| crystal | case | functional | remark | solute-induced increase in specific grain boundary resistance [fΩ m²] | ASR (area-specific resistance) [fΩ m²] | R̄ [%] | Landauer G/A [×10¹⁵ S/m²] |
|---|---|---|---|---|---|---|---|
| B at the Σ17 [001] (530) STGB in Mo (bcc) | interstitial segregant, 3.46 atoms/nm² of boundary | LAK + Landauer transport | the same calculation in r2SCAN missed its lab check on pure metals' clean boundaries; the solute changed the boundary's structure; may not be converged | -0.055 | 0.881 | 50.5 | 0.5727 |
| S at the Σ11 [1-10] symmetric tilt grain boundary with (332) boundary plane in fcc Cu | interstitial segregant, 3.34 atoms/nm² of boundary | PBEsol + Landauer transport | the same calculation in r2SCAN missed its lab check on pure metals' clean boundaries; may not be converged | 0.263 | 0.445 | 33.3 | 0.7487 |
| C solute at the (11-21)[1-100] STGB in hcp Ru | interstitial segregant, 4.77 atoms/nm² of boundary | r²SCAN + Landauer transport | this method missed its lab check on pure metals' clean boundaries | 0.25 | 0.645 | 50.4 | 0.7803 |
| Si substituting for Ru at the Σ3 (112)[1-10] symmetric tilt grain boundary in CsCl-type RuAl | solute coverage 2.29 atoms/nm² | r²SCAN + Landauer transport | this method missed its lab check on pure metals' clean boundaries; may not be converged | 0.55 | 1.21 | 62.2 | 0.5164 |
| W at the Σ11 [1-10] symmetric tilt grain boundary with (113) boundary plane in fcc Ir | substitutional solute on the Ir site, 8.16 atoms nm⁻² | PBEsol + Landauer transport | the same calculation in r2SCAN missed its lab check on pure metals' clean boundaries; may not be converged | 0.521 | 0.800 | 62.1 | 0.7765 |
| Si substituting for Al at the Σ9 (221)[1-10] symmetric tilt grain boundary in CsCl-type NiAl | 4.06 solute atoms per nm² | PBEsol + Landauer transport | the same calculation in r2SCAN missed its lab check on pure metals' clean boundaries; a lower structure may exist; may not be converged | -0.080 | 0.982 | 51.1 | 0.5203 |
| titanium-containing Σ = 3 (111)[1-10] symmetrical tilt (coherent twin) boundary in face-centred cubic Rh | substitutional solute on the Rh site, 5.33 atoms nm⁻² | LAK + Landauer transport | the same calculation in r2SCAN missed its lab check on pure metals' clean boundaries; may not be converged | 0.26 | 0.328 | 42.2 | 1.289 |
| interstitial C at the (211) twin boundary in θ-CuAl2 | solute coverage 2.71 atoms/nm² | r²SCAN + Landauer transport | this method missed its lab check on pure metals' clean boundaries; may include another fault beside the boundary; the solute changed the boundary's structure; may not be converged | 0.203 | 1.12 | 51.5 | 0.4611 |